Σ5 (210)[001] symmetric tilt CSL boundary in L1₂ Al₃Sc with Al substituted by Sc, 1.12 nm² per antisite atom | r2SCAN meta-GGA (remark: not checked against measurements) | segregation energy from a substitutional site in bulk Al3Sc (negative if bound) (most stable site) -0.58 eV
Cl substituting for Al at the coincidence interface of Al3Sc(111) with two sheets of graphene, 1 solute atom/0.87 nm², supercell matching 3:16 surface cells, rotation θ = 30°, ε(graphene) = 1.8%, 1.8% | r2SCAN+rVV10 (remark: not checked against measurements; an idealized interface, with no sites tried inside the graphene; the solute relaxes over 1 Å off that site) | segregation energy from a substitutional site in bulk Al3Sc (negative if bound) (most stable site) -2.59 eV
Al_Sc substitutional defect at the Al₃Sc(111)/Ru(0001) coincidence-lattice interface, area per antisite 0.87 nm², commensurate at 3:13 surface cells, twist angle of 16.1°, in-plane strains of 2.7% and 2.7% in Ru | RPBE (remark: not checked against measurements; an idealized interface, with no sites tried inside the Ru) | segregation energy from a substitutional site in bulk Al3Sc (negative if bound) (most stable site) -1.22 eV
Si substituting for Al at the coincidence interface of Al3Sc(111) with Ti-terminated TiN(111), substituting for Al 3.6 Å from the interface plane, one solute atom per 0.87 nm², matched at 1:4 surface cells, rotated by 0°, TiN strained by -3.4% and -3.4% | r2SCAN meta-GGA (remark: not checked against measurements; an idealized interface, with no sites tried inside the TiN) | segregation energy from a substitutional site in bulk Al3Sc (negative if bound) -0.09 eV
Cu substituting for Al at the coincidence interface of Al3Sc(111) with O-terminated α-quartz SiO2(0001), substituting for Al 1.5 Å from the interface plane, one solute atom per 0.87 nm², matched at 3:4 surface cells, rotated by 30°, SiO2 strained by 1.7% and 1.7% | r2SCAN meta-GGA (remark: not checked against measurements; an idealized interface, with no sites tried inside the SiO2; the partner has distorted; a lower structure may exist; the solute relaxes over 1 Å off that site) | segregation energy from a substitutional site in bulk Al3Sc (negative if bound) -0.89 eV
scandium on Al sites in the Al₃Sc(111) / N-terminated WC-type TaN(0001) coincidence interface, single antisite per 0.87 nm², domain-matched 1:4 in surface cells, rotated 0°, residual strain of -1.6% and -1.6% in the TaN | r2SCAN meta-GGA (remark: not checked against measurements; an idealized interface, with no sites tried inside the TaN) | segregation energy from a substitutional site in bulk Al3Sc (negative if bound) (most stable site) -1.73 eV
S substituting for Al at the coincidence interface of Al3Sc(111) with Si-terminated 3C-SiC(111), substitution at the most compressed Al site, coverage one solute per 1.16 nm², 4 and 13 surface cells matched, relative rotation 13.9°, SiC strained 4.1% and 4.1% | r2SCAN meta-GGA (remark: not checked against measurements; an idealized interface, with no sites tried inside the SiC) | segregation energy from a substitutional site in bulk Al3Sc (negative if bound) -0.79 eV